Simulation summary

Within r2SCAN, monoclinic MoYN2 (C2/m, no. 12) is found to have a Wulff-averaged surface energy of 1.07 J/m2, an area fraction of the dominant facet family in the Wulff shape of 66 %, a degree of flatness of the equilibrium particle shape of 1.017, an elongation of the equilibrium crystal shape of 1.01, a sphericity (Wulff construction) of 0.81 and a nanoparticle formation energy (size 5 nm) of -1.020 eV/atom.
Within r2SCAN+rVV10, orthorhombic CsPbIBr2 (cesium lead iodide dibromide) (Pnma, no. 62) is found to have a Wulff-averaged surface energy of 0.23 J/m2, an area fraction of the dominant facet family in the Wulff shape of 20 %, a degree of flatness of the equilibrium particle shape of 1.01, an elongation of the equilibrium crystal shape of 1.02, a sphericity (Wulff construction) of 0.94 and a nanoparticle formation energy (size 5 nm) of -1.308 eV/atom.
monoclinic K2GeTe4 (P2_1/c, no. 14) was studied in r2SCAN, where its Wulff-averaged surface energy equals 0.13 J/m2, its area fraction of the dominant facet family in the Wulff shape equals 53 %, its degree of flatness of the equilibrium particle shape equals 2.406, its elongation of the equilibrium crystal shape equals 1.53 and its nanoparticle formation energy (size 5 nm) equals -0.624 eV/atom.
AgCd2AlS4 (I-42m) was studied in PBEsol, where its Wulff-averaged surface energy equals 0.49 J/m2, its area fraction of the dominant facet family in the Wulff shape equals 46 %, its degree of flatness of the equilibrium particle shape equals 1, its elongation of the equilibrium crystal shape equals 1.08, its sphericity (Wulff construction) equals 0.94 and its nanoparticle formation energy (size 5 nm) equals -0.607 eV/atom.
tetragonal AgPd2Zr2 (I4/mmm, no. 139) was studied in r2SCAN, where its Wulff-averaged surface energy equals 1.667 J/m2, its area fraction of the dominant facet family in the Wulff shape equals 40 %, its degree of flatness of the equilibrium particle shape equals 1, its elongation of the equilibrium crystal shape equals 1, its sphericity (Wulff construction) equals 0.94 and its nanoparticle formation energy (size 5 nm) equals -0.258 eV/atom.
Within r2SCAN+rVV10, trigonal Bi4In4AcSr (P-3m1, no. 164) (remark: with most of the surface rearranged) is found to have a Wulff-averaged surface energy of 0.394 J/m2, an area fraction of the dominant facet family in the Wulff shape of 48 %, a degree of flatness of the equilibrium particle shape of 1, an elongation of the equilibrium crystal shape of 1.09, a sphericity (Wulff construction) of 0.91 and a nanoparticle formation energy (size 5 nm) of -0.300 eV/atom.
MgTa2Ru3 (P-3m1) was studied in r2SCAN, where its Wulff-averaged surface energy equals 2.76 J/m2, its degree of flatness of the equilibrium particle shape equals 1.02, its elongation of the equilibrium crystal shape equals 1, its sphericity (Wulff construction) equals 0.97 and its nanoparticle formation energy (size 5 nm) equals -0.188 eV/atom.
Within r2SCAN+rVV10, hexagonal InCoZr (P-62m, no. 189) is found to have a Wulff-averaged surface energy of 1.89 J/m2, an area fraction of the dominant facet family in the Wulff shape of 37 %, a degree of flatness of the equilibrium particle shape of 1.03, an elongation of the equilibrium crystal shape of 1, a sphericity (Wulff construction) of 0.97 and a nanoparticle formation energy (size 5 nm) of -0.062 eV/atom.
Within r2SCAN, rhombohedral Al2Fe8Si (R-3m, no. 166) is found to have a Wulff-averaged surface energy of 2.20 J/m2, a degree of flatness of the equilibrium particle shape of 1, an elongation of the equilibrium crystal shape of 1.01, a sphericity (Wulff construction) of 0.96 and a nanoparticle formation energy (size 5 nm) of 0.008 eV/atom.
Sc6Ni2Pd (P-3m1) was studied in r2SCAN, where its Wulff-averaged surface energy equals 1.43 J/m2, its area fraction of the dominant facet family in the Wulff shape equals 29 %, its degree of flatness of the equilibrium particle shape equals 1, its elongation of the equilibrium crystal shape equals 1.01, its sphericity (Wulff construction) equals 0.96 and its nanoparticle formation energy (size 5 nm) equals -0.231 eV/atom.
Within r2SCAN, orthorhombic Cs2WO4 (cesium tungstate) (Pnma, no. 62) is found to have a Wulff-averaged surface energy of 0.23 J/m2, an area fraction of the dominant facet family in the Wulff shape of 28 %, a degree of flatness of the equilibrium particle shape of 1.1, an elongation of the equilibrium crystal shape of 1.057, a sphericity (Wulff construction) of 0.95 and a nanoparticle formation energy (size 5 nm) of -2.334 eV/atom.
Within r2SCAN+rVV10, cubic Ga16Ru7Sc6 (Fm-3m, no. 225) is found to have a Wulff-averaged surface energy of 1.71 J/m2, a degree of flatness of the equilibrium particle shape of 1, an elongation of the equilibrium crystal shape of 1, a sphericity (Wulff construction) of 0.97 and a nanoparticle formation energy (size 5 nm) of -0.354 eV/atom.
Within r2SCAN, tetragonal Ta2B (ditantalum boride) (I4/mcm, no. 140) (face: (0 0 1)) is found to have a Wulff-averaged surface energy of 3.28 J/m2, a degree of flatness of the equilibrium particle shape of 1.09, an elongation of the equilibrium crystal shape of 1, a sphericity (Wulff construction) of 0.97, a nanoparticle formation energy (size 5 nm) of -0.242 eV/atom and an A({001})/A_total from the Wulff construction of 9 %.
Within r2SCAN, tetragonal CoMn2B2 (P4/mbm, no. 127) is found to have a Wulff-averaged surface energy of 2.782 J/m2, an area fraction of the dominant facet family in the Wulff shape of 39 %, a degree of flatness of the equilibrium particle shape of 1.01, an elongation of the equilibrium crystal shape of 1, a sphericity (Wulff construction) of 0.95 and a nanoparticle formation energy (size 5 nm) of -0.204 eV/atom.
Within r2SCAN, HfTaN (P3m1) is found to have a Wulff-averaged surface energy of 2.294 J/m2, an area fraction of the dominant facet family in the Wulff shape of 77 %, a degree of flatness of the equilibrium particle shape of 1, an elongation of the equilibrium crystal shape of 1.15, a sphericity (Wulff construction) of 0.88 and a nanoparticle formation energy (size 5 nm) of -0.925 eV/atom.
Within PBEsol, orthorhombic PbTi2Sc (Cmcm, no. 63) is found to have a Wulff-averaged surface energy of 1.27 J/m2, an area fraction of the dominant facet family in the Wulff shape of 43 %, a degree of flatness of the equilibrium particle shape of 1.77, an elongation of the equilibrium crystal shape of 1, a sphericity (Wulff construction) of 0.86 and a nanoparticle formation energy (size 5 nm) of -0.056 eV/atom.